Calculated properties

## non-crystalline InGaZnO4, O atom (bonded to 1 In and 2 Ga; 3.27 Å from the defect) at an O vacancy holding one H (charge +1; as H on metal; the missing O was bonded to 3 In and 1 Zn; nearest metals Zn at 1.9 Å, In at 2.0 Å, In at 2.4 Å, In at 2.4 Å and Ga at 3.5 Å)
LAK on r2SCAN geometries results
remark: such values missed their lab check; a learned potential made the glass
¹⁷O C_Q: 4.00 MHz